First-principles data

compound  case  theory  remark  N incorporation energy from HF and NH3 with H2O formed [eV per N]
freestanding Hf0.5Zr0.5O2 membrane with (001) faces and 6 cation layers, derived from the polar oIII polymorph (Pca2_1)  polar axis c, Hf and Zr in alternate planes, 1×2 cell, with 2 × (OH⁻ added on the positive face and H⁺ added on the negative face), doped with 1 N for O and 1 F for O per 53 Å² cell, dopants in the outermost cation layer at the polarization's positive face  r2SCAN+rVV10  not checked against measurements; includes a lasting rearrangement of the host  0.159